Compound; Symmetry; Theory; Result
tetragonal Ba2Cu2CmNbO8; P4/mmm, No. 123; r2SCAN+U; total magnetic moment 0.00 μB per formula unit
monoclinic IrPt2B2; C2/m, No. 12; DFT (r2SCAN); ρλ figure of merit along the worst transport axis 20.5 ×10⁻¹⁶ Ω m²
HgCd2O3; Imm2; DFT (r2SCAN); cell volume per atom 17 Å3/atom
tetragonal Co2IrGa3; P4/mmm, No. 123; DFT (r2SCAN); "abs. cross section per particle volume (small sphere in water, 400–700 nm) 17 μm²/μm³; abs. cross section per particle volume (small sphere in water, 700–1350 nm) 6.6 μm²/μm³"